magnesium silicofluoride (R-3, rhombohedral) by r²SCAN => net magnetization 0.00 μ_B/atom
CaY3ScSi3 (P-31m) by r²SCAN => degree of current spin polarization (negative when minority-spin dominated) 0.0 %, smallest principal value of the plasma frequency tensor 0.97 eV, max. eigenvalue of the ω_p tensor 1.13 eV, ρλ product 75.0 10⁻¹⁶ Ω m², (ρλ)_min (best transport axis) 70.2 10⁻¹⁶ Ω m², ρλ along the worst axis 87.0 10⁻¹⁶ Ω m²
ZrNbZn4 (F-43m, cubic) by r²SCAN => net magnetization 0.00 μ_B/atom
KZnSb (Pnma, orthorhombic) by HSE06+D3 => net magnetization 0.00 μ_B/atom